BaCoPuO6 in P-31c by r²SCAN+U → magnetic moment at the Pu site 1.20 μ_B, magnetic moment at the O site -0.07 μ_B
Ni3Rh3Zn in R-3, #148 by DFT-r2SCAN → magnetic moment at the Ni site 0.87 μ_B, magnetic moment at the Rh site 0.67 μ_B
Sr6Mn3FeO14 in Amm2, #38 by r²SCAN+U → magnetic moment at the Fe site 3.45 μ_B
La6Co13Bi in I4/mcm, #140 by DFT-r2SCAN → magnetic moment at the Bi site -0.03 μ_B
Ni4Pt4Cu in I4/mmm, #139 by DFT-r2SCAN → magnetic moment at the Ni site 0.94 μ_B, magnetic moment at the Pt site 0.35 μ_B, magnetic moment at the Cu site 0.09 μ_B
Cu2CoSn3S8 in R-3m, #166 by DFT-r2SCAN → magnetic moment at the Cu site -0.03 μ_B, magnetic moment at the Co site 1.20 μ_B
Ba2HfIrO6 in Fm-3m, #225 by DFT-r2SCAN → magnetic moment at the Ir site 0.45 μ_B, magnetic moment at the O site 0.07 μ_B
CoMn4O8 in R-3m by r²SCAN+U → magnetic moment at the Co site -2.57 μ_B
Pb2UF8 in I4/mmm, #139 by r²SCAN+U → magnetic moment at the U site 1.71 μ_B
TiNbAu4 in P4/mmm, #123 by DFT-r2SCAN → magnetic moment at the Ti site 0.81 μ_B, magnetic moment at the Nb site 0.04 μ_B
KNpF6 in P-31c, #163 by DFT-r2SCAN → magnetic moment at the Np site 1.77 μ_B
KMn(SO4)2 in P-1, #2 by r²SCAN+U → magnetic moment at the Mn site 3.38 μ_B